{"compound": "Sc2CSe", "space_group": "P6_3/mmc", "method": "r2SCAN", "lightness (L*)": 71, "CIELAB red-green coordinate a*": -5, "color parameter b*": 6, "C*_ab": 8}
{"compound": "Cu", "space_group": "Im-3m", "method": "r2SCAN", "lightness (L*)": 87, "CIELAB red-green coordinate a*": 1, "color parameter b*": 6, "C*_ab": 6}
{"compound": "Nb2Ir2In", "space_group": "P4/mbm", "method": "r2SCAN", "lightness (L*)": 80, "CIELAB red-green coordinate a*": -1, "color parameter b*": 2, "C*_ab": 2}
{"compound": "Sr3Au9In2", "space_group": "Immm", "method": "r2SCAN", "lightness (L*)": 86, "CIELAB red-green coordinate a*": -1, "color parameter b*": 7, "C*_ab": 7}
{"compound": "eta-Cu2In", "method": "r2SCAN", "lightness (L*)": 87, "CIELAB red-green coordinate a*": -2, "color parameter b*": 0.00, "C*_ab": 2}
{"compound": "MgNiP", "space_group": "Pnma", "method": "r2SCAN", "lightness (L*)": 65, "CIELAB red-green coordinate a*": -1, "color parameter b*": -11, "C*_ab": 11}
{"compound": "Pd2RhTe4", "space_group": "C2/m", "method": "r2SCAN", "lightness (L*)": 81, "CIELAB red-green coordinate a*": 0.00, "color parameter b*": 3, "C*_ab": 3}
{"compound": "La12Ru3In2", "space_group": "I4/mmm", "method": "r2SCAN", "lightness (L*)": 82, "CIELAB red-green coordinate a*": 1, "color parameter b*": 3, "C*_ab": 3}
{"compound": "Mg4Pt2In5", "space_group": "P2/m", "method": "r2SCAN", "lightness (L*)": 92, "CIELAB red-green coordinate a*": -1, "color parameter b*": 3, "C*_ab": 3}
{"compound": "Hf4CuIn", "space_group": "P4/mmm", "method": "r2SCAN", "lightness (L*)": 79, "CIELAB red-green coordinate a*": -1, "color parameter b*": 1, "C*_ab": 1}
{"compound": "ZrTa2N", "space_group": "P4/nmm", "method": "r2SCAN", "lightness (L*)": 78, "CIELAB red-green coordinate a*": 2, "color parameter b*": 3, "C*_ab": 4}
{"compound": "Ba4CaMg5", "space_group": "P4/mmm", "method": "r2SCAN", "lightness (L*)": 79, "CIELAB red-green coordinate a*": -4, "color parameter b*": 1, "C*_ab": 4}